- CsNiCr2O8 (P-1): r²SCAN+U valence band effective density of states Nv at 300 K 1.6e+20 cm⁻³, VB1–VB2 splitting in the spin channel of the VBM 0.30 eV, depth of the opposite-spin valence-band top below the VBM 0.30 eV
- KTlIn2Br4 (P2/m): r²SCAN+rVV10 theoretical Eg (direct) 1.90 eV, theoretical electronic band gap Eg with SOC included 1.74 eV
- PaCl5 (No. 15): hybrid DFT (HSE06) theoretical Eg (direct) 3.83 eV, theoretical electronic band gap Eg with SOC included 3.61 eV, theoretical direct band gap with SOC 3.61 eV
- Tl2H2S (No. 12): r²SCAN+rVV10 closest H–H contact distance 0.75 Å, dNN(Tl–S) 2.88 Å
- C6H14O9 (No. 15): r²SCAN+rVV10 average net Bader charge per C atom 0.32 e, average net Bader charge per H atom 0.31 e, average net Bader charge per O atom -0.69 e
- La2Ni3PdSb4 (No. 115): DFT (r2SCAN) Bader volume averaged over La sites 22.3 Å3, Bader volume averaged over Ni sites 15.5 Å3, Bader volume averaged over Pd sites 20.1 Å3, Bader volume averaged over Sb sites 24.4 Å3
- TbCd (Pm-3m): DFT (r2SCAN) ρ 8.63 g/cm³, elastic anisotropy (universal index) 1.7
- Rb3CaSn2Cl9 (P-3m1): r²SCAN+rVV10 ab-plane hole mass 0.60 m0, hole effective mass along [001] 0.55 m0
- Fe2Pd9Sn (P4/mmm): DFT (r2SCAN) N(EF) with SOC 0.45 per eV per atom
- Sc(HCO2)3 (No. 167): r²SCAN+rVV10 enthalpy of formation -1.50 eV/atom
- Ti4Mo3Pd (No. 47): DFT (r2SCAN) enthalpy of formation -0.22 eV/atom
- WCrAl (No. 156): DFT (r2SCAN) W 5d electron count per atom (filled states) 5.1, normalized first moment of the occupied W 5d projected density of states about EF -2.85 eV, Cr 3d electron count per atom (filled states) 5.1, normalized first moment of the occupied Cr 3d projected density of states about EF -2.38 eV, Al 3p electron count per atom (filled states) 2.3, normalized first moment of the occupied Al 3p projected density of states about EF -4.05 eV
- K2Cu2Br5 (No. 46): r²SCAN+rVV10 normalized volume derivative of the magnetic moment, (V/M)(dM/dV) 0.31, bulk modulus 25.5 GPa
- ScTiW2C3 (No. 8): DFT (r2SCAN) interband ε2 at 0.5 eV 40, interband ε2 at 0.75 eV 25, interband ε2 at 1 eV 20, interband ε2 at 1.25 eV 23, interband ε2 at 1.5 eV 22, interband ε2 at 2 eV 19
- Sr2IrPt3Ga4 (No. 115): DFT (r2SCAN) bulk modulus B 112 GPa
- In3Te (No. 194): r²SCAN+rVV10 real part of the relative permittivity at 633 nm -16, imaginary permittivity ε″ at 633 nm 37
- FeV2O6 (No. 1): r²SCAN+U effective electron mass at 14° to the a* axis 2.8 m0, electron effective mass along a direction 11° from [001] 5.3 m0, effective mass of electrons (8° from the normal to the a–c plane) 17 m0
- BiMnAlO5 (No. 55): r²SCAN+U magnetic moment per atom 0.00 Bohr magnetons per atom
- C12H14N2O2S (No. 4): r²SCAN+rVV10 me* 2.40 m0
- Ba2Ga3Al4Sn (No. 115): DFT (r2SCAN) elastic shear modulus 37.2 GPa, Young's modulus 90.5 GPa, Poisson's ratio σ 0.22, ρ 4.96 g/cm³, bulk modulus 53.4 GPa, elastic anisotropy (universal index) 0.67
- UVI6 (No. 12): r²SCAN+U+rVV10 magnetic moment per atom 0.00 Bohr magnetons per atom
- Be(OH)2 (No. 19): DFT (r2SCAN) hole effective mass along [001] 2.7 m0, m*h,a 4.6 m0, hole effective mass along the b axis 5.2 m0
- TaRhIrPd (No. 47): DFT (r2SCAN) dNN(Rh–Pd) 2.73 Å, dNN(Ta–Ir) 2.73 Å
- LiSrP (No. 187): DFT (r2SCAN) enthalpy of formation -1.07 eV/atom
- Sc2Zn2Al (No. 71): DFT (r2SCAN) real part of the relative permittivity at 633 nm -6.6, imaginary permittivity ε″ at 633 nm 12
- Na2BaMg(PO4)2 (P-3m1): DFT (r2SCAN) Bader volume averaged over Na sites 8.5 Å3, Bader volume averaged over Ba sites 22.3 Å3, Bader volume averaged over Mg sites 4.5 Å3, Bader volume averaged over P sites 2.7 Å3, Bader volume averaged over O sites 15.2 Å3
- Cs2Ca2US6 (C2/m): r²SCAN+rVV10 Ca quadrupolar coupling magnitude 1.04 MHz, highest Ca NQR frequency 0.223 MHz, principal component of the electric field gradient at the uranium site 6.93 ×10²¹ V/m², asymmetry parameter of the electric field gradient at U 0.07
- Hf3NiRu2 (No. 123): DFT (r2SCAN) N(EF) with SOC 0.41 per eV per atom, atomization energy per atom with SOC 6.50 eV/atom
- CuTi2Te4 (No. 227): r²SCAN+rVV10 principal component of the electric field gradient at the copper site 0.00 ×10²¹ V/m², principal component of the electric field gradient at the titanium site 1.55 ×10²¹ V/m², asymmetry parameter of the electric field gradient at Ti 0.00, Ti quadrupolar coupling magnitude 9.27 MHz, highest Ti NQR frequency 1.99 MHz, principal component of the electric field gradient at the tellurium site 1.97 ×10²¹ V/m²
- CrTi2Te4 (No. 12): DFT (r2SCAN) elastic modulus c46 1.2 GPa
- La2Sn5 (No. 65): DFT (r2SCAN) hyperbolic bandwidth 0.00 eV, average interband ε₂ between 800 and 2500 nm 55
- Ca2Ir2Sn2B (No. 12): DFT (r2SCAN) principal component of the electric field gradient at the boron site -2.69 ×10²¹ V/m², asymmetry parameter of the electric field gradient at B 0.20, B quadrupolar coupling magnitude 2.64 MHz, highest B NQR frequency 1.33 MHz